According to r²SCAN molecular dynamics, one impact of a neutral 35 eV Ar atom on HfO$_{2}$(-111) (monoclinic, clean surface) (along the surface normal, aiming point 0.1 Å from the uppermost Hf atom, trajectory missing O at the top by 1.69 Å and Hf 0.9 Å below the top by 0.10 Å, 0 K slab) (remark: not checked against measurements; the total energy wasn't well conserved; one trajectory, not a mean) has a final translational energy E$_{f}$ of scattered Ar of 15.52 eV and a kinetic energy of reflected argon normalised to its impact energy (E/E$_{0}$) of 44.3 %.
At the r2SCAN meta-GGA level, a Ga atom (bonded to 4 O; 3.70 Å from the defect) at interstitial H (charge +1; as a hydroxyl; nearest metals In at 2.7 Å, In at 2.7 Å, In at 2.8 Å, Ga at 3.0 Å and Ga at 3.4 Å) in indium gallium oxide (amorphous, 1 In per 1 Ga) (remark: not checked against measurements; a learned potential made the glass; without the cell's charged background, about 0.2 eV higher per unit of positive charge; with the core hole its sign may differ) shows an initial-state Ga 1s core-level shift (CLS) from the mean Ga binding energy in the defect-free film of 0.04 eV and a ΔE$_{B}$(Ga 1s, initial state) with respect to the same site in the defect-free cell of 0.05 eV.
At the r²SCAN+rVV10 level, the ligand transfer F* + TiBr4 → Br* + TiFBr3, which hands Br to a top La atom (originally bonded to 9 F) on LaF$_{3}$ (0001) surface (cell area 1.33 nm²) (remark: other bonds change too; the saddle may be that of another motion) shows a Bader charge of the reacting La atom at the transition state of 2.36 e, a Bader charge of the reacting F atom at the transition state of -0.75 e, a Bader charge of the reacting Ti atom at the transition state of 2.10 e and a Bader charge of the reacting Br atom at the transition state of -0.59 e.
At the r²SCAN on HSE06 geometries level, the yttrium–vacancy complex (Y$_{\mathrm{Al}}$–V$_{\mathrm{Al}}$) in wurtzite AlN (P6$_{3}$mc, No. 186) (charge 0, spin 3/2, about Cs symmetry, nucleus: N with 2 Al at 1.82 Å and 1 Y at 2.16 Å, 3.29 Å from the atom with the most spin) shows a ¹⁴N nuclear quadrupole coupling constant of 5.91 MHz and a net unpaired spin inside the atomic Voronoi polyhedron of 0.743 electrons.
According to rev-vdW-DF2, an ordered monolayer of the sulfonic acid C10H5F17O3S (R-SO3H → RSO3* + H*, R = 1H,1H,2H,2H-perfluorodecyl, H* on a surface anion) on unmodified GaN (10-10) surface (molecular coverage 2.43 nm⁻², 2 per periodic cell) (remark: not checked against measurements) has an average reaction energy per adsorbate (uncoated surface and gas as reference, negative = favourable) of -4.39 eV and a monolayer formation energy per unit area from the uncoated surface and the gas (negative if favourable) of -10.7 eV/nm².
According to GGA-PBEsol, wurtzite-type Zn$_{0.67}$Mg$_{0.33}$O containing La at 4.17% of cation sites and charge-balancing cation vacancies at 2.08% of cation sites (stress-free, Zn$_{29}$Mg$_{16}$La$_{2}$O$_{48}$ SQS supercell, one configuration) (remark: not checked against measurements) has a clamped static relative permittivity perpendicular to the c axis of 8.46 and an ε$_{∥}$(0) for E ∥ c at fixed strain of 10.57.
According to rev-vdW-DF2, solid Fe(C11H16N)2 (C11H16N has SMILES c1cc[c-](CN2CCCCC2)c1) (P21/c molecular crystal with 2 formula units in the primitive unit cell) (remark: this method missed its lab check on differences between like compounds; melting and decomposition are ignored; this method overstates metal-organics' vapor pressures, on average over tenfold; a very soft mode may overstate the entropy and pressure; this functional's sublimation energies depend on the pseudopotentials) has a log₁₀(P$_{sat}$/Pa) at 25 °C of -8.2, a log₁₀(P$_{sat}$/Pa) at 175 °C of 0.5, a log₁₀(P$_{sat}$/Pa) at 225 °C of 2.2, a log₁₀(P$_{sat}$/Pa) at 275 °C of 3.6 and a solid–vapour equilibrium temperature at 1 Torr of 494 K.
At the GGA-PBEsol level, lanthanum-doped Hf$_{0.25}$Zr$_{0.75}$O$_{2}$, antipolar orthorhombic phase (Pbca), 6.25% of cation sites doped, 1.56% of oxygen sites vacant as compensation (stress-free, Zr$_{23}$Hf$_{7}$La$_{2}$O$_{63}$ SQS supercell, one configuration) (remark: not checked against measurements) shows an energy referenced to the polar Pca21 structure of -6.2 meV per formula unit.
According to rev-vdW-DF2, an ordered monolayer of the phosphonic acid C11H26NO3P (R-PO(OH)2 → RPO3H* + ½ H2, R = 11-aminoundecyl) on pristine Al(111) (molecular coverage 4.84 nm⁻², 1 per periodic cell) has a number of tail bonds in the gauche conformation of 0 per cell, a number of adsorbate–surface bonds averaged over the molecules of 2 per molecule and an average O(molecule)–Al(surface) bond distance of 1.96 Å.
According to r²SCAN+rVV10, β-Si$_{3}$N$_{4}$(0001) with 6.0 OH and 6.0 NH per nm², in which Br has replaced 4.0 OH per nm² (cell area 1.50 nm²) (remark: the starting surface has a lower form) has a number of back bonds broken in the simulation cell of 0.
At the r²SCAN+rVV10 level, the reaction AsH3(g) → AsH2* + H* (dissociative adsorption; AsH2 goes to the In atom and H to the Sb atom) at two bonded surface atoms (bare In and bare Sb) on clean InSb(110) surface (surface supercell of 1.80 nm²) shows a TS distance between the As and In atoms that become bonded of 2.80 Å, a TS distance between the H and Sb atoms that become bonded of 2.06 Å, a transition-state interatomic distance of the As–H bond broken in the reaction of 2.10 Å and a lower bound on ν$_{imag}$ at the transition state of 690 cm-1.
At the PBEsol on r²SCAN geometries level, osmium diffusion by exchange with a vacancy in NiSi$_{2}$ (Fm-3m, No. 225) (substitutional on the Ni site, paired with V_Ni) (remark: the same calculation in r2SCAN missed its lab check) shows a diffusion activation energy at constant vacancy concentration of 4.40 eV.